First-principles data

compound; symmetry; method; result
Au4Sb3SnSr2; P-4m2; r2SCAN+rVV10; "unscreened plasma energy of free electrons 3.51 eV; least unscreened plasma energy over polarisations 2.98 eV; lowest plasmon 11.93 eV; sunlight absorbed by an opaque piece 46 %; daylight through a 10 nm film 26 %; width of hyperbolic range 0.00 eV"
Ba2Rh2Ga3; C2/m; r2SCAN; "unscreened plasma energy of free electrons 3.24 eV; least unscreened plasma energy over polarisations 2.70 eV; lowest plasmon 10.89 eV; plasmonic quality −ε1/ε2 at 633 nm 0.02; sunlight absorbed by an opaque piece 46 %; daylight through a 10 nm film 32 %"
BaIn2Sn8; C2/m; r2SCAN; "unscreened plasma energy of free electrons 4.78 eV; least unscreened plasma energy over polarisations 3.19 eV; lowest plasmon 11.78 eV; plasmonic quality −ε1/ε2 at 633 nm 0.58; sunlight absorbed by an opaque piece 27 %; daylight through a 10 nm film 14 %"
Al2La2PdPt; Pmc21; r2SCAN; "unscreened plasma energy of free electrons 2.40 eV; least unscreened plasma energy over polarisations 1.85 eV; lowest plasmon 13.07 eV; plasmonic quality −ε1/ε2 at 633 nm 0.08; sunlight absorbed by an opaque piece 42 %; daylight through a 10 nm film 26 %"
CsAuCl3; Pm-3m; r2SCAN+rVV10; "unscreened plasma energy of free electrons 3.86 eV; lowest plasmon 2.06 eV; width of clear window above plasmon 1.02 eV; plasmonic quality −ε1/ε2 at 633 nm 0.83; sunlight absorbed by an opaque piece 48 %; daylight through a 10 nm film 93 %"
Y3PtGa5; P-62m; r2SCAN; "unscreened plasma energy of free electrons 2.59 eV; least unscreened plasma energy over polarisations 2.36 eV; lowest plasmon 14.32 eV; sunlight absorbed by an opaque piece 47 %; daylight through a 10 nm film 16 %; width of hyperbolic range 0.00 eV"
Ag8Zn; I4/mmm; r2SCAN; "unscreened plasma energy of free electrons 8.29 eV; least unscreened plasma energy over polarisations 8.15 eV; plasmonic quality −ε1/ε2 at 633 nm 9.5; sunlight absorbed by an opaque piece 8 %; daylight through a 10 nm film 54 %; width of hyperbolic range 0.00 eV"
Sr3Ag4Ge4; Immm; r2SCAN; "unscreened plasma energy of free electrons 4.02 eV; least unscreened plasma energy over polarisations 3.81 eV; lowest plasmon 12.24 eV; sunlight absorbed by an opaque piece 48 %; daylight through a 10 nm film 46 %; width of hyperbolic range 0.00 eV"
AlRhSc; Imma; r2SCAN; "unscreened plasma energy of free electrons 4.51 eV; least unscreened plasma energy over polarisations 3.44 eV; lowest plasmon 16.22 eV; plasmonic quality −ε1/ε2 at 633 nm 0.17; sunlight absorbed by an opaque piece 40 %; daylight through a 10 nm film 29 %"
Sr3Ir4Ga4; I-43m; r2SCAN; "unscreened plasma energy of free electrons 2.44 eV; lowest plasmon 12.93 eV; plasmonic quality −ε1/ε2 at 633 nm 0.17; sunlight absorbed by an opaque piece 45 %; daylight through a 10 nm film 37 %; mean interband ε2 from 800 to 2500 nm 35"
Cu2Pd3Pt3; Pmmm; r2SCAN; "unscreened plasma energy of free electrons 6.36 eV; least unscreened plasma energy over polarisations 6.07 eV; plasmonic quality −ε1/ε2 at 633 nm 0.92; sunlight absorbed by an opaque piece 24 %; daylight through a 10 nm film 21 %; width of hyperbolic range 0.00 eV"
Cu3Al; P4/mmm; r2SCAN; "unscreened plasma energy of free electrons 9.03 eV; lowest plasmon 2.20 eV; width of clear window above plasmon 0.00 eV; plasmonic quality −ε1/ε2 at 633 nm 5.0; sunlight absorbed by an opaque piece 21 %; daylight through a 10 nm film 54 %"
BaAu3; Pmmm; r2SCAN; "unscreened plasma energy of free electrons 4.74 eV; least unscreened plasma energy over polarisations 2.95 eV; lowest plasmon 9.06 eV; plasmonic quality −ε1/ε2 at 633 nm 0.14; sunlight absorbed by an opaque piece 52 %; daylight through a 10 nm film 38 %"
CuAuGa2; Imm2; r2SCAN; "unscreened plasma energy of free electrons 5.98 eV; least unscreened plasma energy over polarisations 5.49 eV; lowest plasmon 13.95 eV; plasmonic quality −ε1/ε2 at 633 nm 0.26; sunlight absorbed by an opaque piece 32 %; daylight through a 10 nm film 12 %"
CoFePdPt; I-4m2; r2SCAN; "unscreened plasma energy of free electrons 5.97 eV; least unscreened plasma energy over polarisations 5.86 eV; plasmonic quality −ε1/ε2 at 633 nm 0.20; sunlight absorbed by an opaque piece 35 %; daylight through a 10 nm film 14 %; width of hyperbolic range 0.00 eV"
AlAuPdZn; P4mm; r2SCAN; "unscreened plasma energy of free electrons 8.41 eV; least unscreened plasma energy over polarisations 8.26 eV; lowest plasmon 16.08 eV; plasmonic quality −ε1/ε2 at 633 nm 2.1; sunlight absorbed by an opaque piece 23 %; daylight through a 10 nm film 50 %"
MgMoRh6; P4/mmm; r2SCAN; "unscreened plasma energy of free electrons 5.03 eV; least unscreened plasma energy over polarisations 4.34 eV; lowest plasmon 22.07 eV; plasmonic quality −ε1/ε2 at 633 nm 0.20; sunlight absorbed by an opaque piece 28 %; daylight through a 10 nm film 8 %"
FeMn2Ni; I-4m2; r2SCAN; "unscreened plasma energy of free electrons 4.37 eV; least unscreened plasma energy over polarisations 4.05 eV; lowest plasmon 12.37 eV; sunlight absorbed by an opaque piece 42 %; daylight through a 10 nm film 17 %; width of hyperbolic range 0.00 eV"
Ge2IrRhZr2; Pmc21; r2SCAN; "unscreened plasma energy of free electrons 2.94 eV; least unscreened plasma energy over polarisations 2.55 eV; lowest plasmon 19.79 eV; sunlight absorbed by an opaque piece 49 %; daylight through a 10 nm film 24 %; width of hyperbolic range 0.00 eV"
CuPd6Zr; P4/mmm; r2SCAN; "unscreened plasma energy of free electrons 4.33 eV; least unscreened plasma energy over polarisations 3.92 eV; lowest plasmon 9.27 eV; sunlight absorbed by an opaque piece 41 %; daylight through a 10 nm film 15 %; width of hyperbolic range 0.00 eV"
MoNiPtRh; I-4m2; r2SCAN; "unscreened plasma energy of free electrons 5.12 eV; least unscreened plasma energy over polarisations 5.00 eV; sunlight absorbed by an opaque piece 34 %; daylight through a 10 nm film 7 %; width of hyperbolic range 0.00 eV; mean interband ε2 from 800 to 2500 nm 47"
Pt2Sc; C2/m; r2SCAN; "unscreened plasma energy of free electrons 4.17 eV; least unscreened plasma energy over polarisations 3.78 eV; lowest plasmon 11.93 eV; sunlight absorbed by an opaque piece 45 %; daylight through a 10 nm film 22 %; width of hyperbolic range 0.00 eV"
Ni2P4Sr; I4/mmm; r2SCAN; "unscreened plasma energy of free electrons 3.43 eV; least unscreened plasma energy over polarisations 3.16 eV; lowest plasmon 15.97 eV; sunlight absorbed by an opaque piece 56 %; daylight through a 10 nm film 35 %; width of hyperbolic range 0.00 eV"
GaPdY; P-62m; r2SCAN; "unscreened plasma energy of free electrons 4.18 eV; least unscreened plasma energy over polarisations 3.48 eV; lowest plasmon 13.57 eV; plasmonic quality −ε1/ε2 at 633 nm 0.07; sunlight absorbed by an opaque piece 43 %; daylight through a 10 nm film 30 %"
CGaTi3; P2/m; r2SCAN; "unscreened plasma energy of free electrons 2.94 eV; least unscreened plasma energy over polarisations 2.47 eV; lowest plasmon 15.28 eV; sunlight absorbed by an opaque piece 48 %; daylight through a 10 nm film 22 %; width of hyperbolic range 0.00 eV"
Ni2RuY6; Immm; r2SCAN; "unscreened plasma energy of free electrons 1.72 eV; least unscreened plasma energy over polarisations 1.45 eV; lowest plasmon 12.39 eV; plasmonic quality −ε1/ε2 at 633 nm 0.03; sunlight absorbed by an opaque piece 44 %; daylight through a 10 nm film 23 %"
Ir2Ta3Ti3; R32; r2SCAN; "unscreened plasma energy of free electrons 3.59 eV; lowest plasmon 22.41 eV; plasmonic quality −ε1/ε2 at 633 nm 0.07; sunlight absorbed by an opaque piece 36 %; daylight through a 10 nm film 12 %; width of hyperbolic range 0.00 eV"
Co3Fe4; I4/mmm; r2SCAN; "unscreened plasma energy of free electrons 6.69 eV; least unscreened plasma energy over polarisations 6.40 eV; lowest plasmon 8.85 eV; plasmonic quality −ε1/ε2 at 633 nm 0.12; sunlight absorbed by an opaque piece 38 %; daylight through a 10 nm film 26 %"
Ba2Pd6InGe; C2/m; r2SCAN; "unscreened plasma energy of free electrons 3.01 eV; least unscreened plasma energy over polarisations 2.61 eV; lowest plasmon 10.17 eV; sunlight absorbed by an opaque piece 47 %; daylight through a 10 nm film 25 %; width of hyperbolic range 0.00 eV"
CuSmSn; P63/mmc; r2SCAN; "unscreened plasma energy of free electrons 2.88 eV; least unscreened plasma energy over polarisations 1.99 eV; lowest plasmon 13.18 eV; plasmonic quality −ε1/ε2 at 633 nm 0.30; sunlight absorbed by an opaque piece 49 %; daylight through a 10 nm film 41 %"
Au4CaSc3; R-3m; r2SCAN; "unscreened plasma energy of free electrons 4.68 eV; least unscreened plasma energy over polarisations 4.01 eV; lowest plasmon 11.82 eV; plasmonic quality −ε1/ε2 at 633 nm 0.55; sunlight absorbed by an opaque piece 38 %; daylight through a 10 nm film 55 %"
Ca2Pt2Zn3; C2/m; r2SCAN; "unscreened plasma energy of free electrons 4.77 eV; least unscreened plasma energy over polarisations 3.82 eV; lowest plasmon 11.77 eV; plasmonic quality −ε1/ε2 at 633 nm 1.1; sunlight absorbed by an opaque piece 34 %; daylight through a 10 nm film 44 %"